According to r2SCAN+rVV10, Sc3P [Pnma, #62] has a ratio of the second-greatest to the greatest of the three principal plasma energies of 0.82, a share of sunlight that a flat surface absorbs of 49 %, a transmittance of daylight through a film 10 nm thick of 37 %, a plasmonic quality −ε1/ε2 at 633 nm of 0.07, a reflectance at 633 nm of 50 % and a contrast of the reflectance between polarisations at 633 nm of 13 points.
According to r2SCAN+rVV10, Ta5As4 [I4/m, #87] has a ratio of the second-greatest to the greatest of the three principal plasma energies of 0.68, a share of sunlight that a flat surface absorbs of 47 %, a transmittance of daylight through a film 10 nm thick of 26 %, a plasmonic quality −ε1/ε2 at 633 nm of 0.00, a reflectance at 633 nm of 51 % and a contrast of the reflectance between polarisations at 633 nm of 10 points.
At the DFT-r2SCAN level, C49 TiSi2 [Cmcm, #63] shows a ratio of the second-greatest to the greatest of the three principal plasma energies of 0.97, a share of sunlight that a flat surface absorbs of 47 %, a transmittance of daylight through a film 10 nm thick of 18.7 %, a plasmonic quality −ε1/ε2 at 555 nm of 0.00, a reflectance at 555 nm of 51 % and a contrast of the reflectance between polarisations at 555 nm of 8 points.
According to DFT-r2SCAN, Zr3As [P42/n] has a ratio of the second-greatest to the greatest of the three principal plasma energies of 0.74, a share of sunlight that a flat surface absorbs of 43 %, a transmittance of daylight through a film 10 nm thick of 24 %, a plasmonic quality −ε1/ε2 at 633 nm of 0.038, a reflectance at 633 nm of 56 % and a contrast of the reflectance between polarisations at 633 nm of 3 points.
According to DFT-r2SCAN, Pd4Zn [R-3m] has a ratio of the second-greatest to the greatest of the three principal plasma energies of 1, a share of sunlight that a flat surface absorbs of 29 %, a transmittance of daylight through a film 10 nm thick of 25 %, a plasmonic quality −ε1/ε2 at 532 nm of 0.66, a reflectance at 532 nm of 64 % and a contrast of the reflectance between polarisations at 532 nm of 7 points.
At the r2SCAN+rVV10 level, Cu2ZnGeTe4 [I-42m] (remark: only rough, in a semimetal) shows a ratio of the second-greatest to the greatest of the three principal plasma energies of 1.
At the DFT-r2SCAN level, Y3Co2B2N3 [I4/mmm] shows a ratio of the second-greatest to the greatest of the three principal plasma energies of 1, a share of sunlight that a flat surface absorbs of 59 %, a transmittance of daylight through a film 200 nm thick of 0.00 %, a plasmonic quality −ε1/ε2 at 555 nm of 0.00, a reflectance at 555 nm of 36 % and a contrast of the reflectance between polarisations at 555 nm of 7 points.
At the DFT-r2SCAN level, La3RhSn [Pnma, #62] shows a ratio of the second-greatest to the greatest of the three principal plasma energies of 0.93, a share of sunlight that a flat surface absorbs of 47 %, a transmittance of daylight through a film 10 nm thick of 28 %, a plasmonic quality −ε1/ε2 at 800 nm of 0.00, a reflectance at 800 nm of 55 % and a contrast of the reflectance between polarisations at 800 nm of 7 points.